Calculated properties

With r²SCAN+rVV10, we obtain for the (1 0 0) facet of defect chalcopyrite cadmium gallium selenide (Se-terminated, with Se and CdGa2 beneath) a position of filled surface states above the valence band edge of 0.66 eV and a tensile surface stress τ averaged over in-plane directions of 0.0 N/m. With HSE06, we obtain for a chlorine–oxygen defect pair (Cl(O)–O(i)) in alpha-aluminum oxide (remark: the host may rearrange around Cl_O(-1)) an association energy for n-type limit, E_F = E_c (> 0 is attractive) of 0.63 eV.